Calculated properties

1. SrAgZn in P4/nmm: PET-MAD-S 1.6 (machine-learned potential) ΔH<sub>f</sub> -0.25 eV per atom
2. Ag<sub>2</sub>AuTeSe<sub>3</sub>Br in Cm: DFT-HSE06 ΔH<sub>f</sub> -0.16 eV per atom
3. BeZn<sub>3</sub>S<sub>4</sub> in P-43m: N12 (remark: doubtful: it includes the strain energy of another functional's geometry) ΔH<sub>f</sub> -0.79 eV per atom
4. Heusler TiRu<sub>2</sub>Al in Fm-3m: PET-OMAD-S (machine-learned potential) ΔH<sub>f</sub> -0.77 eV per atom